{"formula": "(010)-oriented CdHg₂Zn₂Te₅ surface", "sg": "Imm2", "case": "4.5 Å thick layer", "xc": "r²SCAN", "mean nearest-neighbour (NN) spacing [Å]": 2.666, "film thickness measured between the outermost atomic centers [Å]": 3.017, "shortest interatomic contact [Å]": 2.565}
{"formula": "Bi₄Sb₄Te₃Se₃", "sg": "Cm", "xc": "LDA", "V/N [Å^3/atom]": 30}
{"formula": "ordered TiSi₀.₅Ge₀.₅", "sg": "Pmmm", "xc": "PBE", "density of states N(E) averaged over approximately EF ± 0.4 eV [states/eV per atom]": 0.611}
{"formula": "ordered Sb₂S₂.₅Se₀.₅", "sg": "P1", "case": "point defect Ti_{Sb} (site 2 of 4), substituted fraction x = 1/12", "xc": "PBE+D3(BJ)", "lattice parameter a [Å]": 3.882, "unit cell dimension b [Å]": 6.766, "cell parameter along the c axis [Å]": 9.317, "⟨dNN⟩ (dopant site, 6-fold coordination) [Å]": 2.524, "change in cell volume per atom [%]": -1.195}
{"formula": "1T-SnS₂", "case": "two-dimensional structure, 2 monolayers", "xc": "r2SCAN+rVV10", "electron affinity [eV]": 5.2, "experiment": "SnS2 (P-3m1): electron affinity = 4.24 eV"}
{"formula": "(112̄0)-oriented CoPdNi surface", "sg": "P3m1", "case": "7.8 Å thick layer", "xc": "PET-OMat-S (machine-learned potential)", "E_surf [J m-2]": 1.8}
{"formula": "(112̄0)-oriented CuPt-ordered GaP₀.₅As₀.₅ surface", "case": "7.8 Å thick layer", "xc": "PBEsol", "ionization potential (IP) [eV]": 5.1}
{"formula": "C", "case": "point defect F_{C} in a sheet, substituted fraction x = 1/32", "xc": "PBE", "electron affinity [eV]": 3.8}
{"formula": "Li2NbBiO6", "sg": "R3", "case": "Ti substituting for Bi, 1 in 4", "xc": "LDA", "lattice parameter a [Å]": 5.238, "cell parameter along the c axis [Å]": 13.91, "⟨dNN⟩ (dopant site, 6-fold coordination) [Å]": 1.965, "change in cell volume per atom [%]": -2.488}
{"formula": "Ta₃Hf₂C₅", "sg": "Cm", "xc": "PW91", "density of states N(E) averaged over approximately EF ± 0.4 eV [states/eV per atom]": 0.591}
{"formula": "rhombohedral V₂O₃", "xc": "rev-vdW-DF2+U", "magnetic moment [μ_B/atom]": 0.8}
{"formula": "Ru₁₅Au", "sg": "Fmm2", "xc": "PBE", "density of states N(E) averaged over approximately EF ± 0.4 eV [states/eV per atom]": 0.898}
{"formula": "cubic AlSb", "xc": "PBE", "highest Γ-point phonon frequency of the simulation cell [cm^-1]": 328.4}
{"formula": "ordered In₀.₅Al₁.₅O₃", "sg": "R3", "case": "point defect Pb_{Al} (site 3 of 3), substituted fraction x = 1/12", "xc": "LAK", "net magnetic moment of the simulation cell (spin only) [Bohr magnetons]": 1, "highest spin moment of any atom [Bohr magnetons]": 0.217}
{"formula": "Ni₄Co₃Pt", "sg": "P4/mmm", "xc": "PBEsol", "lattice parameter a [Å]": 2.523, "cell parameter along the c axis [Å]": 13.97}
{"formula": "Al3GaN4", "sg": "Cm", "xc": "r²SCAN", "effective mass of electrons [mₑ]": 0.28}
{"formula": "Ge₃N₄", "sg": "I4̄3d", "xc": "PBEsol", "lattice parameter a [Å]": 6.813}
{"formula": "Al₃NP₂", "sg": "P3m1", "case": "point defect Liᵢ⁰, supercell size: 24 atoms, reference: pure elements", "xc": "PBEsol", "E_f [eV]": -0.3}
{"formula": "Hf₂ZrAl", "sg": "Pmm2", "case": "point defect Ti_{Al}, doped with 25% titanium", "xc": "PBEsol", "lattice parameter a [Å]": 3.114, "unit cell dimension b [Å]": 4.925, "cell parameter along the c axis [Å]": 5.317, "⟨dNN⟩ (dopant site, 12-fold coordination) [Å]": 3.068, "change in cell volume per atom [%]": 0.491}
{"formula": "Ga3AsSb2", "sg": "P3m1", "case": "neutral Ga vacancy (next to 4 Sb), 24-atom cell, from the pure elements", "xc": "LDA", "remark": "doubtful: it includes the strain energy of another functional's geometry", "E_f [eV]": 2.3}
{"formula": "Y2O3", "case": "(100) film, about 11 Å thick, with Se for the outermost O", "xc": "PBEsol", "mean nearest-neighbour (NN) spacing [Å]": 2.238, "thickness t measured between outermost atomic centres [Å]": 12.18, "first-neighbor distance from a substitutional site to the film's host atoms [Å]": 2.785}
{"formula": "(101)-oriented NiRu surface", "sg": "P4/mmm", "case": "8.5 Å thick layer", "xc": "PBE", "mean nearest-neighbour (NN) spacing [Å]": 2.499, "film thickness measured between the outermost atomic centers [Å]": 6.370, "shortest interatomic contact [Å]": 2.433}
{"formula": "Bi₃SbS₂Te₄", "sg": "Cm", "xc": "rev-vdW-DF2", "V/N [Å^3/atom]": 31}
{"formula": "MgHg4Te5", "sg": "I-4m2", "case": "(100) surface, 6.9 Å film", "xc": "PBEsol", "electron affinity [eV]": 4.2}